We ran r2SCAN on HSE06 geometries on a Ni substitutional in Si-I (charge -2, spin 1, about C3v symmetry, nucleus: Si with 1 Ni at 2.26 Å and 3 Si at 2.35 to 2.37 Å, 2.26 Å from the atom with the most spin, mean of 3 alike) and found that its local spin population from Voronoi analysis is 0.155 electrons.